Simulation summary

Y2In5Ge (space group Pmmm) was studied in anisotropic Eliashberg theory in PBEsol, where its superconducting temperature by anisotropic Eliashberg theory equals 0.1 K.